{"formula": "trigonal K1 Sc1 Te4 Zn2", "sg": "#164", "xc": "r2SCAN", "mean atomic volume [Å³ per atom]": 30.8}
{"formula": "RhZnSb", "sg": "F-43m", "xc": "PBEsol with the coupling to phonons", "linear specific heat coefficient [mJ/(mol K²)]": 7.30}
{"formula": "monoclinic Ba1 Cu2 Sn2", "sg": "#12", "case": "compare: mixture", "xc": "PBE against the same mixture", "PBE energy relative to the mixture of competing phases [meV per atom]": 5}
{"formula": "monoclinic Ge1 Te6 Ti1", "sg": "#12", "xc": "r²SCAN+D4, averaged at 300 K", "direction-averaged hole mass [m_0]": 0.33}